compound & space group & system & method & surface energy [J/m2] \\
\hline
Bi$_4$Ga$_4$CdS (010) surface & R3m, no. 160 & 6.6 Å thick film & PET-OMAD-S (machine-learned potential) & 0.34 \\